Calculated properties

CsPbBr3 in I4/mcm, +1.6% biaxial strain in the (110) plane, other dimensions held / revM06 / calculated smallest direct gap: 4.173 eV
AuLuO2 in P63/mmc, No. 194 / DFT-r2SCAN / formation energy: -2.4 eV per atom
P2ScV2Zr in I4mm, No. 107 / DFT-PBEsol / formation energy: -1.2 eV per atom
Ba3Ca2S6Sn in C2, No. 5 / DFT-r2SCAN (remark: without LO-TO splitting) / highest zone-center phonon: 256 cm⁻¹
Zn5S2Se2Te in R3m, +1.5% biaxial strain in the (10-10) plane / Stillinger-Weber (force field) / energy relative to the unstrained cell: 4.545 meV/atom / mean in-plane stress, positive in tension: 2.074 GPa
RbCsNa2SeS in Imm2 / DFT-HSE06 / transverse speed of sound in a polycrystal: 1.768 km/s / elastic Debye temperature: 186.7 K
InPb in P4/mmm, No. 123, on the lattice of InSn / TPSS / density of states within about 0.2 eV of the Fermi level: 0.474 states/eV per atom / mean Fermi velocity: 11.51 10⁵ m/s
Ba2Cu6Ga3Sr in C2/m, No. 12 / DFT-HSE06 (remark: doubtful) / density of states within about 0.4 eV of the Fermi level: 0.469 states/eV per atom
B2CoNi2Sc in Cccm, No. 66 / MACE-MPA-0 (machine-learned potential) / bulk modulus: 206 GPa
Cd3Mg2S3Se2 in R3m, No. 160 / PET-OMat-S (machine-learned potential) / formation energy: -0.9 eV per atom
In6N8SiZn in P-42m, No. 111 / DFT-PBEsol (remark: without LO-TO splitting) / highest zone-center phonon: 730 cm⁻¹
MnPtS4 in P-1, No. 2 / rVV10 / volume: 19 Å³ per atom
AuTlBr4 in C2/m, -1.5% biaxial strain in the (010) plane / CAM-B3LYP / calculated smallest direct gap: 4.254 eV
Ge-III, +3% biaxial strain in the (001) plane / SevenNet-0 (machine-learned potential) / energy relative to the unstrained cell: 5.359 meV/atom / mean in-plane stress, positive in tension: 1.266 GPa
PtRu3 in Pm-3m, No. 221 / DFT-PBEsol / lowest optical phonon at the zone centre (negative if imaginary): 134.7 cm⁻¹
Be2HgTe6Zn3 in P3m1, No. 156 / MACE-MPA-0 (machine-learned potential) / shear modulus (Hill average): 21.36 GPa / Young's modulus (Hill average): 56.19 GPa / elastic constant C11: 79.12 GPa / elastic constant C12: 37.72 GPa / elastic constant C13: 30.50 GPa / elastic constant C33: 100.9 GPa